First-principles data

Compound & Space group & Functional & Bulk modulus [GPa] \\
\hline
CoPd3Se & P21 & r2SCAN & 131 \\